Simulation summary

Q: What does HISS give for a-InGaZnO (In:Ga:Zn = 2:3:1) with one O atom replaced by N (O position with first-shell Ga at 1.84, 1.85 Å and In at 2.16 Å in the undefected host, E_F at the CB minimum, (1/2)N2 and (1/2)O2 as energy references) (remark: a learned potential made the glass; not checked against measurements, and a related check on crystals missed; one site in one model)?
A: The formation energy in charge state +1 is 7.17 eV and the formation energy in charge state -1 is 3.51 eV.

Q: What does PBEsol ΔSCF on r²SCAN+rVV10 geometries give for a surface Ti atom (bonded to 8 Si, and to F of the adsorbate; 0.1 Å above the adsorbate-free surface's top heavy atom) beside intact adsorbed MoF6 on TiSi2(001) (Strukturbericht C54, clean surface) (at a coverage of 0.64/nm²) (remark: its lab check passed, but had no case like this; the thin slab distorts; the surface is metastable, as it has a lower form; partly dissociated, with a bond stretched by over 18%; its calibration, in a metal, may not carry over; at best metastable, as a reacted form is lower; a bond of the surface opens)?
A: The BE(Ti 2p3/2) relative to the Fermi edge with single-line experimental calibration is 454.17 eV.

Q: What does B2GP-PLYP-D3(BJ)//ωB97X-D3(BJ) give for gaseous AlMe2(NEtMe) (name: (ethylmethylamido)dimethylaluminium)?
A: The first vertical ionization energy is 8.07 eV.

Task: estimate the r²SCAN+rVV10 result for Y in place of Hf paired with a vacancy of O at the head-to-tail 90° domain wall on (011) in polar orthorhombic (Pca21) HfO2 (a twin that exchanges b and c, by the operation (a,c,b), charge +1, defect at (0, 0, 0) and (0.25, -0.25, -0.25) of the non-polar parent's cell, 3-fold O site, one defect per 74 Å² of wall, wall moving with oxygen staying in its cation tetrahedron) (remark: not checked against measurements; the periodic cell distorts the wall's potential step; the wall slides freely from some places; only estimated from the clean wall's barrier; uncorrected for its images' field, which can attract the wall).
Answer: E_a for domain-wall motion past the defect (overall, easy direction) 0.789 eV and E_a for domain-wall motion past the defect (overall, hard direction) 0.789 eV

Q: What does rev-vdW-DF2 give for the splitting of surface-bound CH3NCH2 into surface-bound CH2NCH2 and one hydrogen adatom on the molybdenum/silicon-terminated (110) face of tetragonal MoSi2?
A: The d_TS(C-H), breaking bond is 1.70 Å, the transition-state imaginary-mode wavenumber with immobile slab atoms, sign dropped is 791 cm^-1, the net atomic Bader charges summed over the adsorbate in the transition state is -1.43 e and the ZPE correction to E_a,fwd is -0.16 eV.

Q: What does RPBE give for MgIn [P4/mmm] (remark: not checked against measurements)?
A: The S_F, summed over both spins is 38.1 Å⁻², the v_F (Fermi-surface average) is 14.2 ×10⁵ m/s and the N(E_F) is 0.421 states/(eV atom).

Q: What does HSE06+rVV10 on r²SCAN+rVV10 geometries give for Fe single atom + V_Se(top) + V_Se(bottom), same column, in free-standing 1H-WSe2 monolayer (remark: the same calculation in r2SCAN+rVV10 missed its lab check)?
A: The adsorption energy at the most stable site, relative to the isolated atom (positive = bound) is 2.86 eV, the E_TS − E_free atom for penetration through the sheet is -0.53 eV, the energy at the global minimum site vs. adatom on the pristine sheet is -2.52 eV and the transition-state energy for passing through the sheet, relative to an adatom on the pristine sheet is -0.19 eV.

Task: estimate the rev-vdW-DF2//r²SCAN+rVV10 result for the etch step (*Si)SiHF2 + HF(g) → *SiH + SiHF3(g) (HF breaking the last Si-Si back bond) on Si(111) with every top Si atom bearing a single H (periodic surface cell, 1.15 nm² in area) (remark: r2SCAN+rVV10 missed its lab check on barriers).
Answer: activation energy E_a, referenced to the adsorbed state 1.34 eV, TS energy relative to separated reactants 1.10 eV and reverse activation energy from the adsorbed products 2.54 eV

Task: estimate the RPBE//rev-vdW-DF2 result for the reaction CF3C(O)2CHC(CF3)O* → hfac* + O* on Rh(211) (hfac: hexafluoroacetylacetonate).
Answer: E_a from the adsorbed reactant 0.05 eV

Q: What does rev-vdW-DF2 give for the reaction Ta(CH3)* + H* → Ta* + CH4* on N-terminated ε-TaN(10-11) (remark: this method puts whole depositions too far uphill)?
A: The ΔE_r (each adsorbed species calculated separately) is 1.25 eV.

Task: estimate the HSE06 on r²SCAN geometries result for an O atom (bonded to 2 In and 2 Zn at 1.99 to 2.19 Å) in low-density amorphous InGaZnO4 (5.24 g/cm³) (melt-quench model no. 6, without defects) (remark: such values missed their lab check; a learned potential made the glass).
Answer: ¹⁷O quadrupolar coupling constant C_Q -1.56 MHz

Task: estimate the r²SCAN+rVV10 result for a 3-atom Ag cluster on TiN(111) terminated by a complete F layer at the positions of the next N layer (most stable three-dimensional or standing geometry) (remark: an idealized termination).
Answer: shortest intracluster Ag–Ag distance 2.61 Å, d_min(F_surf) 2.41 Å, net Bader charge of the cluster 0.62 e, net Hirshfeld spin moment of the cluster 0.2 μ_B and cluster adhesion energy referenced to the unrelaxed gas-phase cluster in its supported shape (positive means bound) 0.84 eV

Task: estimate the rev-vdW-DF2 result for CH3CH2CH2CH3/Ru(0001).
Answer: ΔZPE_ads -0.06 eV, net Bader charge of the adsorbate -0.01 e, ΔΦ_ads at an area of 1.02 nm² per adsorbate -0.71 eV and highest adsorbate normal-mode frequency (harmonic approximation) 3008 cm^-1

Q: What does rev-vdW-DF2//r²SCAN+rVV10 give for the reaction C4H10O3P* + H* → C4H10 + HO3P* at a full inhibitor layer of butylphosphonic acid (bound by BuPO3H2 + OH* → PC4H10O3* + H2O; 3.4 per nm²) on amorphous SiO2 with 4.1×10¹⁴ OH/cm² (1.45 nm² of surface per supercell) (remark: r2SCAN+rVV10 missed its lab check on layers' densities and losses; one patch of a glass that a learned potential made; the slab has a lower form)?
A: The activation barrier is 3.17 eV.

Task: estimate the ωB97M-V//ωB97X-D3(BJ) result for the gas-phase dissociation Sn(O)Me⁺ (rearranged) → SnMe⁺ + O (remark: not checked against measurements).
Answer: energy change on dissociation at 0 K 5.07 eV

Q: What does PBEsol on r²SCAN+rVV10 geometries give for a free-standing (-111) film of 5 cation layers cut from monoclinic (P21/c) Hf0.5Zr0.5O2 (Hf and Zr in alternate planes, with 3 NH3 taken up on each face per 44 Å² cell) (remark: not checked against measurements)?
A: The surface formation energy (mean of both faces, relative to the crystal and free NH3 at 0 K) is 0.17 J/m², the relative energy (references: bulk monoclinic P21/c and free NH3, 0 K) is 46.4 meV per cation and the energy of adsorption on the initially bare film, per NH3 (negative when energetically favoured) is -0.876 eV.

Task: estimate the HSE06 (partly with r²SCAN force constants) + T-matrix and Boltzmann transport result for As_{P} in cubic boron phosphide (electrically neutral, 1x10^20 defects/cc) (remark: the same calculation in r2SCAN missed its lab check).
Answer: κ_L (300 K, defect mass perturbation only) 222 W/(m K) and lattice thermal conductivity at room temperature with defect scattering from force-constant changes only 516 W/(m K)

Q: What does PBEsol (partly with r²SCAN force constants) + T-matrix and Boltzmann transport give for Si_{Ga} in gallium nitride (defects of charge +1 at 1×10²⁰ cm⁻³, no scattering by free electrons or holes, mean over crystal directions) (remark: the same calculation in r2SCAN missed its lab check on dopants that give free carriers; the defect's scattering is probably a little low)?
A: The lattice thermal conductivity at room temperature with defect scattering from force-constant changes only is 179 W/(m K).

Task: estimate the transition-state theory on rev-vdW-DF2//r²SCAN+rVV10 (no better than guessing on published processes) result for the initial uptake of tricarbonyl(2,3-dimethylbutadiene)ruthenium after the inhibitor ethanol (100 Pa; a layer with a one-molecule gap in each cell wherever it stays) on bare TiN(100) substrate compared with an amorphous Si3N4 substrate exposing 4.3 NH2 and 4.3 NH sites per nm² (under 10 Pa of precursor) (remark: this method missed its lab check on sticking probabilities; first steps on ideal surfaces, not a film's selectivity; one patch of a glass that a learned potential made; the limits are for a further step that takes 1 s or no time; the slab has a lower form; this approach missed its lab check on selectivity; uptake on Si3N4 is rough; uptake on TiN(100) may be too low).
Answer: lower-bound estimate of the decadic logarithm of the uptake-rate ratio of TiN(100) to Si3N4 at 250 °C -10.3, lower-bound estimate of the decadic logarithm of the uptake-rate ratio of TiN(100) to Si3N4 at 350 °C -11.2, upper bound on log10(r_TiN(100)/r_Si3N4) at 250 °C -7.7 and upper bound on log10(r_TiN(100)/r_Si3N4) at 350 °C -6.8

Q: What does r²SCAN+rVV10//rev-vdW-DF2 give for the reaction MoH2(EtCp)2* → MoH2(EtCp)* + (EtCp)* on Mo(110) (remark: the same calculation in rev-vdW-DF2 missed its lab check; it probably has a faster way to split)?
A: The E_a from the adsorbed reactant is 0.38 eV and the E_TS relative to the gas-phase reactant is -4.84 eV.

Q: What does r²SCAN-D4//rev-vdW-DF2 give for the sublimation of 1/4 mol of solid Nb4F20 to give 1 mol of gaseous NbF5 (1 formula unit per primitive cell of the C2/m molecular crystal) (remark: the same calculation in rev-vdW-DF2 missed its lab check on differences between like compounds)?
A: The magnitude of the static lattice energy (vibrations neglected) is 95.8 kJ mol⁻¹ and the enthalpy of sublimation at 298 K is 91.2 kJ mol⁻¹.

Task: estimate the HSE06 hybrid DFT result for a silicon vacancy close to the Si(110)/SiO2 interface (Si side of interface 1, 8.6 Å in, site bound to 4 Si) (remark: one site in one model).
Answer: integrated spin density in charge state +2 0.00 μ_B and R_min(Si-Si) across the vacancy (charge +2) 3.93 Å

Task: estimate the RPBE result for the jump of one solute Hf atom into a neighboring Ir vacancy in Ir [Fm-3m] (2.72 Å jump with fractional vector 0, 0.5, 0.5) (remark: not checked against measurements).
Answer: saddle-point energy relative to the initial state 1.42 eV

Task: estimate the PBE0-D3(BJ)//ωB97X-D3(BJ) result for the gas-phase reaction Si(CH3)3(N(CH3)2) + Si(OCH3)(OSiH3)3 → Si(CH3)3(OSi(OSiH3)3) + N(CH3)3 (second reactant: a molecular model of a methoxy group; surface modeled: silica) (remark: not checked against measurements).
Answer: heat of reaction ΔH at 298 K -114.3 kJ mol⁻¹